Simulation summary

Within DFT-r2SCAN, the (110) surface of ZrRuCoGa [F-43m] (6.5 Å film) is found to have a surface energy of 2.2 J/m2.
Within MS-B86bl, the (110) surface of MgAg2In [Fm-3m] (4.7 Å film) (remark: doubtful: it includes the strain energy of another functional's geometry) is found to have a surface energy of 0.7 J/m2.
Within DFT-PBEsol, the (10-10) surface of Sr2MgS3 [P-3m1] (10.5 Å film) is found to have a surface energy of 0.9 J/m2.
Within DFT-r2SCAN, the (010) surface of Ag2Al [P21/m] (7.5 Å film) is found to have a surface energy of 1.0 J/m2.
Within HSE12, the (1 1 0) surface of TaRb<sub>3</sub>Se<sub>2</sub>Po<sub>2</sub> [Fmm2] (12.7 Å thick film) (remark: doubtful: it includes the strain energy of another functional's geometry) is found to have a surface energy of 0.1 J/m2.
Within PET-OMAD-S (machine-learned potential), the (0 1 0) surface of RuSrSi<sub>2</sub> [P2<sub>1</sub>/m] (8.1 Å thick film) is found to have a surface energy of 1.2 J/m2.
The (100) surface of CaTiIr2Ge [I-4m2] (4.0 Å film) was studied in HSE12s (remark: doubtful: it includes the strain energy of another functional's geometry), where its surface energy equals 1.5 J/m2.
Within optPBE-vdW, the (010) surface of InGa2As2Sb [Cm] (4.2 Å film) (remark: doubtful: it includes the strain energy of another functional's geometry) is found to have a surface energy of 0.5 J/m2.
Within DFT-HSE06, the (0 1 0) surface of Au<sub>2</sub>GeBi<sub>2</sub> [P-1] (12.0 Å thick film) (remark: doubtful: it includes the strain energy of another functional's geometry) is found to have a surface energy of 0.5 J/m2.
Within PET-OMat-S (machine-learned potential), the (0 0 1) surface of PtGeSb [P2<sub>1</sub>/c] (5.8 Å thick film) is found to have a surface energy of 0.6 J/m2.
Within PET-OMat-S (machine-learned potential), the (1 0 0) surface of Ga<sub>2</sub>IrRuSr [I-4m2] (10.6 Å thick film) is found to have a surface energy of 1.3 J/m2.
Within PET-OMAD-S (machine-learned potential), the (1 0 0) surface of Cu<sub>2</sub>Ti [Cmcm] (3.9 Å thick film) is found to have a surface energy of 2.0 J/m2.
The (1 0 0) surface of CuGdOSe [P4/nmm] (7.8 Å thick film) was studied in DFT-r2SCAN (remark: doubtful: it includes the strain energy of another functional's geometry), where its surface energy equals 0.9 J/m2.
Within DFT-r2SCAN, the (1 1 0) surface of AgYMg<sub>2</sub> [F-43m] (5.0 Å thick film) is found to have a surface energy of 0.9 J/m2.
The (10-10) surface of AgPt<sub>2</sub>Mg<sub>6</sub> [P-3m1] (8.0 Å thick film) was studied in DFT-HSE06 (remark: doubtful: it includes the strain energy of another functional's geometry), where its surface energy equals 1.1 J/m2.
The (11-20) surface of Mo<sub>2</sub>ZrSiC<sub>4</sub> [P3m1] (8.5 Å thick film) was studied in DFT-HSE06 (remark: doubtful: it includes the strain energy of another functional's geometry), where its surface energy equals 2.1 J/m2.
Within DFT-PBEsol, the (0 0 1) surface of Sc<sub>2</sub>SbS [Pnma] (13.1 Å thick film) is found to have a surface energy of 1.5 J/m2.
The (11-20) surface of In3GaPAs3 [P3m1] (6.3 Å film) was studied in DFT-HSE06, where its surface energy equals 0.5 J/m2.
The (0 1 0) surface of MoWZrN<sub>2</sub> [Cc] (10.4 Å thick film) was studied in DFT-PBEsol, where its surface energy equals 2.6 J/m2.
Within DFT-PBEsol, the (101) surface of La4PdNi [P4/mcc] (7.1 Å film) is found to have a surface energy of 0.9 J/m2.
Within DFT-r2SCAN, the (110) surface of KHgTlTe [F-43m] (8.5 Å film) (remark: doubtful: the cells may differ in a second way, such as a distortion that only some of them made, so their differences needn't come from the stated change) is found to have a surface energy of 0.2 J/m2.
The (100) surface of Ti2BN [Cmcm] (7.8 Å film) was studied in DFT-HSE06 (remark: doubtful: it includes the strain energy of another functional's geometry), where its surface energy equals 3.1 J/m2.
Within DFT (LDA), the (1 0 0) surface of Tl<sub>2</sub>HSBr [P2<sub>1</sub>/m] (18.0 Å thick film) (remark: doubtful: it includes the strain energy of another functional's geometry) is found to have a surface energy of 0.3 J/m2.
Within vdW-DF3-opt1, the (0 1 0) surface of NbTa<sub>2</sub>AsP<sub>2</sub> [Amm2] (19.9 Å thick film) (remark: doubtful: it includes the strain energy of another functional's geometry) is found to have a surface energy of 2.8 J/m2.
Within DFT-r2SCAN, the (10-10) surface of CuMgP [P-62m] (16.3 Å thick film) is found to have a surface energy of 1.1 J/m2.
Within HSEsol, the (11-20) surface of TlKI<sub>2</sub> [R-3m] (9.8 Å thick film) (remark: doubtful: it includes the strain energy of another functional's geometry) is found to have a surface energy of 0.2 J/m2.
The (1 0 0) surface of Al<sub>2</sub>Fe<sub>8</sub>Si [C2/m] (10.0 Å thick film) was studied in HISS (remark: doubtful: it includes the strain energy of another functional's geometry), where its surface energy equals 1.3 J/m2.
Within HSE03, the (110) surface of ZrNb2Mo [P4/mmm] (4.6 Å film) (remark: doubtful: it includes the strain energy of another functional's geometry) is found to have a surface energy of 2.1 J/m2.
The (001) surface of Pt2NiCu3 [I41/amd] (22.0 Å film) was studied in DFT-r2SCAN, where its surface energy equals 1.9 J/m2.
The (10-10) surface of Ni<sub>3</sub>ZrGe<sub>2</sub> [P6<sub>3</sub>/mmc] (10.3 Å thick film) was studied in DFT-PBEsol, where its surface energy equals 2.1 J/m2.
The (11-20) surface of K<sub>2</sub>RbI<sub>3</sub> [P-3m1] (12.6 Å thick film) was studied in r2SCAN+rVV10+SOC (remark: doubtful: it includes the strain energy of another functional's geometry), where its surface energy equals 0.3 J/m2.
The (11-20) surface of NbMoN [P3m1] (4.6 Å film) was studied in MACE-MPA-0 (machine-learned potential), where its surface energy equals 2.1 J/m2.